crystal & symmetry & system & functional & remark & result \\
\hline
(11-20) MgCd2ZnS4 surface & R3m, no. 160 & 6.0 Å film & HSE06 & - & theoretical Eg 3.20 eV \\
MgZn3Cd2S2Se4 & Cm, no. 8 & - & r²SCAN & - & electron effective mass m* 0.15 m_e \\
Bi2O2Te & I4/mmm, no. 139 & - & PBEsol & - & cell volume per atom 19.9 A^3/atom \\
ZrTaCSn & P-3m1 & - & vdW-DF-C09 & doubtful: it includes the strain energy of another functional's geometry & formation enthalpy -0.68 eV atom⁻¹ \\